First-principles data

When LiCoPO$_4$ in R-3, rhombohedral is calculated with revPBE (remark: doubtful: it includes the strain energy of another functional's geometry), the energy relative to the Pnma structure is -10.24 meV/atom.

When CaCo2O4 in Fd-3m is calculated with PBE+rVV10L+U (remark: doubtful: it includes the strain energy of another functional's geometry), the energy relative to the Pnma structure is 73.77 meV/atom.

When PtSi in Fm-3m, cubic is calculated with PW91 (remark: doubtful: it includes the strain energy of another functional's geometry), the energy relative to the Pnma structure is 342.6 meV/atom.

We ran PBE+D3(BJ) on BaCl2 in P-62m and found that its energy relative to the Pnma structure is 3.40 meV/atom.

When IrS$_2$ in P6$_3$/mmc, hexagonal is calculated with r²SCAN (remark: doubtful: it includes the strain energy of another functional's geometry), the energy relative to the Pnma structure is 603.5 meV/atom.

We ran MACE-MPA-0 (machine-learned potential) on NiSi in F-43m, cubic and found that its energy relative to the Pnma structure is 782.8 meV/atom.

When anatase TiO$_2$ is calculated with PET-OMAD-S (machine-learned potential), the energy relative to the Pnma structure is -50.79 meV/atom.

When IrSi in P6$_3$mc, hexagonal is calculated with PET-OMAD-S (machine-learned potential), the energy relative to the Pnma structure is 687.8 meV/atom.